scandium trialuminide (Al3Sc) in Pm-3m, no. 221, Sb substituting for Al (SbAl) by r²SCAN (remark: not checked against measurements) => relative formation energy of Sb (most stable site = 0) under extreme Al-rich conditions, at which a native defect forms at no energy cost 0.00 eV, relative formation energy of Sb (most stable site = 0) under extreme Sc-rich conditions, at which a native defect forms at no energy cost 0.00 eV, formation energy relative to the most stable Sb site, at the midpoint of the chemical potential range 0.00 eV
ruthenium aluminide (RuAl) in Pm-3m, no. 221, Sb substituting for Al (SbAl) by r²SCAN (remark: not checked against measurements) => relative formation energy of Sb (most stable site = 0) under extreme Ru-rich conditions, at which a native defect forms at no energy cost 0.00 eV, relative formation energy of Sb (most stable site = 0) under extreme Al-rich conditions, at which a native defect forms at no energy cost 0.00 eV, formation energy relative to the most stable Sb site, at the midpoint of the chemical potential range 0.00 eV
MoSi2 in I4/mmm, Sb on Si's site by r²SCAN (remark: not checked against measurements) => relative formation energy of Sb (most stable site = 0) under extreme Mo-rich conditions, at which a native defect forms at no energy cost 0.00 eV, relative formation energy of Sb (most stable site = 0) under extreme Si-rich conditions, at which a native defect forms at no energy cost 0.00 eV, formation energy relative to the most stable Sb site, at the midpoint of the chemical potential range 0.00 eV